Computed values

r2SCAN+rVV10 gives I4/mcm W5Si3(110) on Fd-3m C(111), fit 3 a shortest interfacial contact distance of 1.91 Å. r2SCAN+rVV10 with HSE06 band edges predicts that Pt(001)/Al-terminated LiAlO₂(101) has an electron barrier height of 4.05 eV. r2SCAN meta-GGA gives Ta₂N₃F [P2₁] an incompressibility of 236 GPa. r2SCAN+rVV10 predicts that hexagonal NbSe₂(0001) deposited on cubic NiSi₂(111) has a work of separation (WoS) of 0.829 J/m^2, a shortest interfacial contact distance of 2.41 Å and a contact potential difference (CPD) of 1.04 eV. r2SCAN+rVV10 gives orthorhombic PtGeSe(010) deposited on SiC(100) (F4̄3m) a shortest interfacial contact distance of 2.06 Å and an interface dipole potential of -0.919 eV. r2SCAN+rVV10 predicts that tetragonal In(101) deposited on trigonal La₂O₃(0001) (remark: this method failed a lab check: work of separation) has a work of separation (WoS) of 0.553 J/m^2. r2SCAN+rVV10 with HSE06 band edges gives cubic CsF(100) on orthorhombic CsS(011) a valence band offset of CsF with respect to CsS of -3.48 eV and a conduction band offset of CsF with respect to CsS of 1.16 eV. HSE06 hybrid DFT gives BiMg₂InO₆ [R3] (remark: or more) a minimum vertical separation between the two lowest conduction bands near the CBM (HSE06) of 3 eV. r2SCAN meta-GGA gives Sc₂AlO [P6₃/mmc] a shear modulus μ of 83 GPa and a Young's modulus of 201 GPa. r2SCAN+rVV10 with HSE06 band edges gives cubic TiN(100)/cubic BAs(100) (remark: this method failed a lab check: a barrier's change between two metals on one substrate) an electron barrier height of 1.56 eV and a hole barrier height of 0.195 eV. HSE06 + SOC predicts that the junction between ZnO and Zn₀.₆₂₅Mg₀.₃₇₅O, strained to GaN (101̄0) (remark: this method failed a lab check: barrier for holes) has a valence band offset of ZnO with respect to Zn0.625Mg0.375O of 0.374 eV. r2SCAN+rVV10 predicts that tetragonal Ta₂Ni(101) deposited on tetragonal TiAl₃(101) has a work of separation (WoS) of 4.48 J/m^2, a shortest interfacial contact distance of 2.31 Å and a contact potential difference (CPD) of -0.0187 eV. r2SCAN+rVV10 with HSE06 band edges gives trigonal PdTe₂(0001)/rhombohedral ZrCl₂(0001) (remark: this method failed a lab check: a barrier's change between two metals on one substrate) an electron barrier height of 1.17 eV and a hole barrier height of 0.197 eV. r2SCAN+rVV10 with HSE06 band edges predicts that cubic CsF(110) on SnSe(100) (Pnma) has a valence band offset of CsF with respect to SnSe of -3.67 eV and a conduction band offset of CsF with respect to SnSe of 2.69 eV. HSE06 hybrid DFT predicts that tellurium(VI) oxide (TeO₃) [R3̄c] (remark: or more) has a minimum vertical separation between the two lowest conduction bands near the CBM (HSE06) of 3 eV. r2SCAN+rVV10 with HSE06 band edges gives cubic SrS(100) on tetragonal AlGaAs₂(100) [zincblende (110)] a valence band offset of SrS with respect to AlGaAs₂ of -1.48 eV and a conduction band offset of SrS with respect to AlGaAs₂ of 0.184 eV.